Simulation summary

According to vdW-DF2, the neutral C vacancy (VC) (next to 6 Ti) in Al2Ti3Hf2C3 [R-3m] (40-atom cell, from the pure elements) (remark: doubtful: it includes the strain energy of another functional's geometry) has an E_f of 3.04 eV.